DFT results

compound & system & method & remark & result \\
\hline
second transition state in the aqueous oxidation of the Ge-H bond of GeH(GeH3)(OH)-H (a cluster model of germanium) by H2O2 & 3 further explicit waters, etchant at 1 mol/L, multistep oxidation; at this point: H-O forms, Ge-H breaks and O-O breaks & ωB97M-V/SMD//B3LYP-D4 & - & Ge-H Wiberg bond order (bond to the leaving group) 0.69; intrinsic atomic orbital charge on the central Ge 0.78 e; intrinsic atomic orbital charge on the leaving H -0.06 e \\
transition state in the aqueous oxidation of the Ge-H bond of GeH2(SiH3)-H (a cluster model of SiGe) by H2SO5 & 3 further explicit waters, etchant at 1 mol/L, its parts already together, one-step oxidation; at this point: Ge-O forms, H-O forms, Ge-H breaks, O-O breaks and H transfer & ωB97M-V/SMD//B3LYP-D4 & probably too high, as this functional overestimates saddles with a long O-O bond & Ge-H Wiberg bond order (bond to the leaving group) 0.68; intrinsic atomic orbital charge on the central Ge 0.28 e; intrinsic atomic orbital charge on the leaving H 0.01 e; Ge-O Wiberg bond order (forming bond) 0.11 \\
the transition state in the aqueous cleavage of the Ge-H bond of GeH(SiH3)2-H (a cluster model of SiGe) by HF with H3O⁺ & 3 further explicit waters, etchant at 1 mol/L, its parts already together, direct path with no adduct; at this point: Ge-F forms, Ge-H breaks and 3 H transfers & ωB97M-V/SMD//B3LYP-D4 & - & Ge-H Wiberg bond order (bond to the leaving group) 0.41; intrinsic atomic orbital charge on the central Ge 0.30 e; intrinsic atomic orbital charge on the leaving H -0.16 e; Ge-F Wiberg bond order (forming bond) 0.22 \\